DFT results

rev-vdW-DF2 predicts that an ordered monolayer of the phosphonic acid C6H7O3P (R-PO(OH)2 → RPO3H* + ½ H2, R = phenyl) on adsorbate-free TiC(100) (3.57 molecules per nm², 1 per cell) has a ⟨N<sub>bonds</sub>⟩ (molecule–surface) of 2 per molecule and a mean d(O_mol–Ti_surf) of 2.05 angstrom.
rev-vdW-DF2 gives an ordered monolayer of the carboxylic acid C7H6O2 (R-COOH → RCOO* + ½ H2, R = phenyl) on bare WC(0001), ending in W (3.42 molecules per nm², 1 per cell) a ⟨N<sub>bonds</sub>⟩ (molecule–surface) of 2 per molecule and a mean d(O_mol–W_surf) of 2.10 angstrom.
rev-vdW-DF2 gives an ordered monolayer of the carboxylic acid C7HF5O2 (R-COOH → RCOO* + ½ H2, R = pentafluorophenyl) on pristine Cu(100) (2.63 molecules per nm², 1 per cell) a ⟨N<sub>bonds</sub>⟩ (molecule–surface) of 3 per molecule and a mean d(O_mol–Cu_surf) of 2.08 angstrom.
rev-vdW-DF2 gives an ordered monolayer of the phosphonic acid C12H11O3P (R-PO(OH)2 → RPO3H* + ½ H2, R = biphenyl-4-yl) on pristine Pt(111) (3.75 molecules per nm², 1 per cell) a ⟨N<sub>bonds</sub>⟩ (molecule–surface) of 2 per molecule and a mean d(O_mol–Pt_surf) of 2.16 angstrom.
rev-vdW-DF2 gives an ordered monolayer of the sulfonic acid C6H6O3S (R-SO3H → RSO3* + ½ H2, R = phenyl) on adsorbate-free NiAl(110) (4.33 molecules per nm², 2 per cell) a ⟨N<sub>bonds</sub>⟩ (molecule–surface) of 2.5 per molecule, a mean d(O_mol–Al_surf) of 1.99 angstrom and a molecule–substrate bond length d(O–Ni) of 2.17 angstrom.
rev-vdW-DF2 gives an ordered monolayer of the thiol C6H6S (R-SH → RS* + ½ H2, R = phenyl) on pristine Ni(111) (3.85 molecules per nm², 2 per cell) (remark: a ring has leant over, and binds through its carbons) a ⟨N<sub>bonds</sub>⟩ (molecule–surface) of 5.5 per molecule, a mean d(C_mol–Ni_surf) of 2.20 angstrom and a mean d(S_mol–Ni_surf) of 2.27 angstrom.
rev-vdW-DF2 predicts that an ordered monolayer of the phosphonic acid C12H11O3P (R-PO(OH)2 → RPO3H* + H*, R = biphenyl-4-yl, H* on a surface anion) on bare ZnO(10-10) in the wurtzite structure (2.39 molecules per nm², 2 per cell) (remark: protons moved, so the layer isn't quite the equation's product) has a ⟨N<sub>bonds</sub>⟩ (molecule–surface) of 2 per molecule and a mean d(O_mol–Zn_surf) of 1.94 angstrom.
rev-vdW-DF2 predicts that an ordered monolayer of the phosphonic acid C6H7O3P (R-PO(OH)2 → RPO3H* + ½ H2, R = phenyl) on pristine Al(111) (4.15 molecules per nm², 2 per cell) has a ⟨N<sub>bonds</sub>⟩ (molecule–surface) of 2 per molecule and a mean d(O_mol–Al_surf) of 1.94 angstrom.
rev-vdW-DF2 gives an ordered monolayer of the thiol C2H6S (R-SH → RS* + ½ H2, R = ethyl) on bare RuAl(110) (3.99 molecules per nm², 1 per cell) (remark: r2SCAN+rVV10's magnetism here may be an artefact) a ⟨N<sub>bonds</sub>⟩ (molecule–surface) of 2 per molecule and a mean d(S_mol–Ru_surf) of 2.34 angstrom.
rev-vdW-DF2 predicts that an ordered monolayer of the phosphonic acid C6H7O3P (R-PO(OH)2 → RPO3H* + H*, R = phenyl, H* on a surface anion) on bare tetragonal SrTiO3(001), TiO2-ended (2.2 molecules per nm², 2 per cell) has a ⟨N<sub>bonds</sub>⟩ (molecule–surface) of 2 per molecule and a mean d(O_mol–Ti_surf) of 1.99 angstrom.
rev-vdW-DF2 predicts that an ordered monolayer of C6H6O (R-OH → RO* + ½ H2, R = phenyl) on pristine Mo(110) (4.09 molecules per nm², 2 per cell) (remark: a ring has leant over, and binds through its carbons) has a ⟨N<sub>bonds</sub>⟩ (molecule–surface) of 6.5 per molecule, a mean d(O_mol–Mo_surf) of 2.21 angstrom and a mean d(C_mol–Mo_surf) of 2.45 angstrom.